Calculated properties

According to r²SCAN, Ni3Mg (I4/mmm) (same cell size and shape as Pd3Mg) has an average distance from each atom to its closest neighbor of 2.775 Å and a ⟨d⟩ from the Ni site to its 12 NNs of 2.785 Å.